Simulation summary

crystal & case & functional & remark & (+1/-1) CTL below the CBM (minimum-energy site for each charge, hydridic H only at -1) [eV] & CTL (+1/-1) depth from the CBM, most stable site at each charge [eV] \\
\hline
H_i in low-density a-InGaZnO4 (ρ = 5.53 g/cm³) & 168-atom sample no. 3 & DD-PBE0 & a learned potential made the glass; not checked against measurements & -0.36 & -0.09 \\